DFT results

the aqueous cleavage of the Si-O bond of Si(OSiH3)(OH)2-OH (a cluster model of SiO2) by HF2⁻ with NH4⁺, 3 further explicit waters, etchant at 1 mol/L, its parts already together, associative path | LC-ωPBE-D3(BJ)/SMD//B3LYP-D4 (remark: this method missed its lab check) | Gibbs energy of the product complex relative to the separated reactants (25 °C) 14.1 kJ/mol
reaction in water of the OH⁻ anion with the silicon nitride model compound Si(OH)3-NHSi(NH2)3 to break the Si–N bond, 3 added explicit waters, c(etchant) = 1 mol/L, along the associative path | PBE0-D3(BJ)/SMD//B3LYP-D4 (remark: this method missed its lab check) | Gibbs energy of the product complex relative to the separated reactants (25 °C) -40.9 kJ/mol
Si-Si bond cleavage in Si(OH)3-SiH2F (a cluster model of silicon) by HF2⁻ in aqueous solution, 3 added explicit waters, c(etchant) = 1 mol/L, along the associative path | ωB97M-V/C-PCM//B3LYP-D4 (remark: this method missed its lab check) | Gibbs energy of the product complex relative to the separated reactants (25 °C) -122.3 kJ/mol
cleavage of the B–O bond in the borosilicate glass model cluster B(OH)2-OSi(OH)3 by aqueous HCl, associative route in 1 M pre-associated etchant with 3 extra explicit solvent waters | r2SCAN-D4/SMD//B3LYP-D4 (remark: this method missed its lab check) | Gibbs energy of the product complex relative to the separated reactants (25 °C) 58.5 kJ/mol
the aqueous cleavage of the Si-H bond of Si(OH)3-H by acid hydrolysis with H3O⁺, 3 further explicit waters, etchant at 1 mol/L, associative path | PBE0-D3(BJ)/SMD//B3LYP-D4 (remark: this method missed its lab check; a structure keeps a stray imaginary mode; probably too high, as the hydronium must stay beside the bond) | Gibbs energy of the product complex relative to the separated reactants (25 °C) -37.6 kJ/mol
rupture of the Si–Si bond in SiF3-SiH3 (a cluster representing silicon) by hydrolysis in aqueous medium with NH3 as promoter, 3 added explicit waters, c(etchant) = 1 mol/L, along the associative path | r2SCAN-D4/SMD//B3LYP-D4 (remark: this method missed its lab check) | Gibbs energy of the product complex relative to the separated reactants (25 °C) -147.3 kJ/mol
the aqueous cleavage of the Si-N bond of Si(CH2SiH3)(OH)2-NHSiH3 (a cluster model of SiCN) by OH⁻ with N(CH3)4⁺, 3 further explicit waters, etchant at 1 mol/L, its parts already together, associative path | PBE0-D3(BJ)/SMD//B3LYP-D4 (remark: this method missed its lab check) | Gibbs energy of the product complex relative to the separated reactants (25 °C) -36.8 kJ/mol
aqueous cleavage of the Si-Sb bond of Si(OH)3-SbH2 (a cluster model of antimony-doped silicon) by water, associative pathway in pure water, 3 extra explicit H2O | LC-ωPBE-D3(BJ)/SMD//B3LYP-D4 (remark: this method missed its lab check) | Gibbs energy of the product complex relative to the separated reactants (25 °C) -63.4 kJ/mol